Calculated properties

N dangling bond (backed by two Si) near the interface of SiO2 on Si3N4 (model 2), a-Si3N4 side of interface 1, d = 5.1 Å by HSE06 (remark: one site in one model; this method missed its lab check) → Et − Ev (0/-1), a-Si3N4 1.09 eV, thermodynamic transition level (0/-1), energy below the conduction band minimum of amorphous Si3N4 3.36 eV, Et − Ev (0/-1), a-SiO2 3.85 eV, thermodynamic transition level (0/-1), energy below the conduction band minimum of amorphous SiO2 3.63 eV